Calculated properties

Ho4Sb3 (space group I-43d) | r2SCAN | proportion of the equilibrium crystal habit covered by {100} faces: 1.6 %